formula & space group & system & functional & remark & result & experiment \\
\hline
InSe & Pmmn & Pb substituting for In (6-fold site), 1 in 12 & HSE06 hybrid DFT & - & near-Fermi-level density of states (DOS, window half-width ≈ 0.4 eV) 0.134 states/eV per atom & - \\
Mn2Ge & No. 69 & - & HSE06 hybrid DFT & - & near-Fermi-level density of states (DOS, window half-width ≈ 0.4 eV) 0.441 states/eV per atom; spin polarisation of the electronic states near the Fermi level -32.47 %; maximum local spin moment 4.204 μ_B & - \\
MnFeB2 & No. 38 & Mn(Fe)^0 defect, supercell of 24 atoms & r2SCAN+rVV10 & - & near-Fermi-level density of states (DOS, window half-width ≈ 0.4 eV) 0.347 states/eV per atom; spin polarisation of the electronic states near the Fermi level -7.69 %; total spin magnetic moment of the cell 26.37 μ_B; maximum local spin moment 2.571 μ_B & - \\
NaInGe & F-43m & neutral Ge vacancy, 24-atom cell & DFT-LDA & - & near-Fermi-level density of states (DOS, window half-width ≈ 0.4 eV) 0.153 states/eV per atom & - \\
1T-VS2 & No. 164 & In(V) defect, sublattice concentration 1/9 & DFT-LDA & - & near-Fermi-level density of states (DOS, window half-width ≈ 0.4 eV) 0.725 states/eV per atom; total spin magnetic moment of the cell 0.000 μ_B; maximum local spin moment 0.000 μ_B & - \\
Pt5SnP & No. 123 & Ir(Pt) defect (11-fold site), sublattice concentration 1/20 & r2SCAN+rVV10 & - & near-Fermi-level density of states (DOS, window half-width ≈ 0.4 eV) 0.308 states/eV per atom & - \\
MgPt2Ga & No. 194 & Vac(Pt)^0 defect, supercell of 32 atoms & GGA-PBEsol & - & near-Fermi-level density of states (DOS, window half-width ≈ 0.4 eV) 0.380 states/eV per atom & - \\
Zr5NiSb3 & P63/mcm & Au substituting for Ni, 1 in 4 & vdW-DF3-opt1 & - & near-Fermi-level density of states (DOS, window half-width ≈ 0.4 eV) 0.659 states/eV per atom & - \\
Heusler MnCo2Si & No. 225 & - & DFT-LDA & - & near-Fermi-level density of states (DOS, window half-width ≈ 0.4 eV) 0.497 states/eV per atom; spin polarisation of the electronic states near the Fermi level 28.09 %; maximum local spin moment 2.833 μ_B & ordered moment = 3.57 μB (Heusler, for Mn) \\
Sc3AlO & No. 221 & Ge(Al) defect, sublattice concentration 1/8 & HSE06 hybrid DFT & - & near-Fermi-level density of states (DOS, window half-width ≈ 0.4 eV) 0.571 states/eV per atom & - \\
Pb3SnO & No. 221 & - & DFT-LDA & - & near-Fermi-level density of states (DOS, window half-width ≈ 0.4 eV) 0.293 states/eV per atom; maximum zone-centre phonon frequency ω_max of the modelled cell 170.5 cm^-1 & - \\
SrMoNiP2 & I-4m2 & neutral Ni vacancy, 25-atom cell & HSE06 hybrid DFT & - & near-Fermi-level density of states (DOS, window half-width ≈ 0.4 eV) 0.355 states/eV per atom & - \\
Ti3Zn3N & Fd-3m & Mn substituting for Ti, 1 in 12 & HSE12s & - & near-Fermi-level density of states (DOS, window half-width ≈ 0.4 eV) 0.355 states/eV per atom; spin polarisation of the electronic states near the Fermi level 3.73 %; total spin magnetic moment of the cell 2.999 μ_B; maximum local spin moment 4.203 μ_B & - \\
Co2Pt3Ni4 & No. 12 & - & rMS-RPBEl & - & near-Fermi-level density of states (DOS, window half-width ≈ 0.4 eV) 0.939 states/eV per atom; spin polarisation of the electronic states near the Fermi level -57.33 %; maximum local spin moment 2.020 μ_B & - \\
cubic perovskite BaNbO3 & No. 221 & Hf(Nb) defect, sublattice concentration 1/8 & mBEEF & - & near-Fermi-level density of states (DOS, window half-width ≈ 0.4 eV) 0.276 states/eV per atom & - \\
BiRu3O6 & No. 146 & H(i)^0 defect, supercell of 30 atoms & HSE06 hybrid DFT & - & near-Fermi-level density of states (DOS, window half-width ≈ 0.4 eV) 0.395 states/eV per atom & - \\
Ca3Ga5 & No. 11 & Zn(Ga) defect (site 1 of 3), sublattice concentration 1/20 & r2SCAN+SOC & - & near-Fermi-level density of states (DOS, window half-width ≈ 0.4 eV) 0.283 states/eV per atom & - \\
Pd3PtSn8 & No. 221 & - & LAK & doubtful & near-Fermi-level density of states (DOS, window half-width ≈ 0.4 eV) 0.383 states/eV per atom & - \\
Y2FeC4 & No. 72 & Vac(C)^0 defect (7-fold site), supercell of 28 atoms & r2SCAN meta-GGA & - & near-Fermi-level density of states (DOS, window half-width ≈ 0.4 eV) 0.326 states/eV per atom & - \\
MgPtNiAl & F-43m & neutral Pt vacancy, 32-atom cell & WC & - & near-Fermi-level density of states (DOS, window half-width ≈ 0.4 eV) 0.443 states/eV per atom & - \\
Y2Ni4CuAs3 & No. 115 & - & GGA-PBEsol & - & near-Fermi-level density of states (DOS, window half-width ≈ 0.4 eV) 0.568 states/eV per atom & - \\
HfZrAsP & No. 186 & Na(Zr) defect, sublattice concentration 1/8 & r2SCAN meta-GGA & - & near-Fermi-level density of states (DOS, window half-width ≈ 0.4 eV) 0.325 states/eV per atom & - \\
NbRuCo4 & No. 216 & Ta(Nb) defect, sublattice concentration 1/4 & HSE06 hybrid DFT & - & near-Fermi-level density of states (DOS, window half-width ≈ 0.4 eV) 0.403 states/eV per atom; spin polarisation of the electronic states near the Fermi level -46.13 %; total spin magnetic moment of the cell 35.26 μ_B; maximum local spin moment 2.099 μ_B & - \\
B2 ScZn & - & - & GGA-PBEsol & - & near-Fermi-level density of states (DOS, window half-width ≈ 0.4 eV) 0.862 states/eV per atom & - \\
Nb2MoCu & No. 123 & Hf(Mo) defect, sublattice concentration 1/8 & r2SCAN meta-GGA & - & near-Fermi-level density of states (DOS, window half-width ≈ 0.4 eV) 0.782 states/eV per atom & - \\
BaSr2Cu & R3m & Hf substituting for Sr (site 1 of 2), 1 in 14 & r2SCAN+SOC & - & near-Fermi-level density of states (DOS, window half-width ≈ 0.4 eV) 1.060 states/eV per atom & - \\
Mg3Cu2Zn2P4 & No. 164 & Cu(Zn)^0 defect, supercell of 33 atoms & r2SCAN+D3(BJ)-ATM & - & near-Fermi-level density of states (DOS, window half-width ≈ 0.4 eV) 0.102 states/eV per atom & - \\
In3AlAs4 & No. 166 & Sb(In) defect (site 2 of 2), sublattice concentration 1/12 & GGA-PBEsol & - & near-Fermi-level density of states (DOS, window half-width ≈ 0.4 eV) 0.457 states/eV per atom & - \\
Ta5Si3 & No. 69 & Au(Ta) defect (site 1 of 3), sublattice concentration 1/20 & DFT-LDA & - & near-Fermi-level density of states (DOS, window half-width ≈ 0.4 eV) 0.407 states/eV per atom & - \\
La3Y5ScGa6 & No. 22 & - & r2SCAN meta-GGA & - & near-Fermi-level density of states (DOS, window half-width ≈ 0.4 eV) 0.870 states/eV per atom; energy of mixing ΔE_mix (reference states: LaSc2Ga2 and LaY2Ga2, both in space group I4/mmm) 5.754 meV per atom & - \\
MgRuAs & No. 62 & Al(As) defect, sublattice concentration 1/8 & r2SCAN meta-GGA & - & near-Fermi-level density of states (DOS, window half-width ≈ 0.4 eV) 0.420 states/eV per atom & - \\
Au3Sn2Bi2 & No. 12 & - & r2SCAN meta-GGA & - & near-Fermi-level density of states (DOS, window half-width ≈ 0.4 eV) 0.375 states/eV per atom & - \\